First-principles data

AgCo (P3m1, trigonal)
functional: EAM (force field)
average volume per atom: 14.3 Å³/atom

AlRuSr2O6 (Fm-3m, cubic), sodium on the strontium site (NaSr), 1 in 8
functional: HSE06
remark: not the ground state; doubtful: it includes the strain energy of another functional's geometry
substitution energy E_sub: 5.08 eV